## gaseous Ga(OEt)3, name: triethoxogallium
ωB97M-V without VV10//ωB97X-D3(BJ) results
dipole moment: 0.50 D

## free pair of neutral cesium and rhenium atoms, sign convention: + for a positive Re end, state: lowest found
scalar-relativistic r2SCAN results
dipole moment (2.6 Å apart): -6.87 D
dipole moment (2.8 Å apart): -7.29 D
dipole moment (3 Å apart): -7.74 D

## gaseous MoO2(NEtMe), name: (ethylmethylamido)dioxomolybdenum
ωB97M-V without VV10//ωB97X-D3(BJ) results
dipole moment: 5.48 D

## gaseous TaClI4
ωB97X-D3(BJ) results
dipole moment: 0.32 D

## gaseous RhH(SiH3)Cl(CO)2
ωB97X-D3(BJ) results
dipole moment: 3.72 D

## free pair of neutral chlorine and barium atoms, sign convention: + for a positive Ba end, state: lowest found
scalar-relativistic r2SCAN results
dipole moment (1.2 Å apart): 1.37 D
dipole moment (1.3 Å apart): 1.31 D
dipole moment (1.4 Å apart): 0.14 D
dipole moment (1.5 Å apart): -2.08 D
dipole moment (1.6 Å apart): -1.29 D
dipole moment (1.8 Å apart): 0.28 D

## gaseous NFCl, name: chlorofluoronitrogen
ωB97M-V without VV10//ωB97X-D3(BJ) results
dipole moment: 0.86 D

## gaseous SiF4, from the crystal with space group I-43m, 1 formula unit per primitive cell, hypothetical packing copied from the Ge analogue
rev-vdW-DF2 results
dipole moment: 0.00 D
lowest harmonic wavenumber: 247 cm-1
mean Si-F bond length: 1.581 Å

## an isolated pair of neutral C and Xe atoms, lowest electronic state found, positive if the Xe end is positive
scalar-relativistic r2SCAN results
dipole moment (1 Å apart): 2.19 D
dipole moment (1.1 Å apart): 3.06 D
dipole moment (1.2 Å apart): 3.63 D
dipole moment (1.3 Å apart): 3.99 D
dipole moment (1.4 Å apart): 4.19 D
dipole moment (1.5 Å apart): 4.24 D

## gaseous GeF4(OH2)
PBE0-D3(BJ) results
dipole moment: 4.44 D
HOMO energy: -11.06 eV
calculated HOMO-LUMO gap: 9.49 eV
zero-point energy: 92.1 kJ/mol
standard entropy at 298 K: 375 J/(mol K)
harmonic wavenumber of the strongest infrared band: 509 cm-1

## gaseous Zr(NH2)(OMe)3
PBE0-D3(BJ) results
dipole moment: 0.39 D
HOMO energy: -6.77 eV
calculated HOMO-LUMO gap: 6.44 eV
zero-point energy: 388.7 kJ/mol
standard entropy at 298 K: 512 J/(mol K)
harmonic wavenumber of the strongest infrared band: 1210 cm-1

## gaseous SbMe2(vinyl)
PBE0-D3(BJ) results
dipole moment: 0.64 D
HOMO energy: -6.56 eV
calculated HOMO-LUMO gap: 6.13 eV
zero-point energy: 299.6 kJ/mol
standard entropy at 298 K: 383 J/(mol K)
harmonic wavenumber of the strongest infrared band: 528 cm-1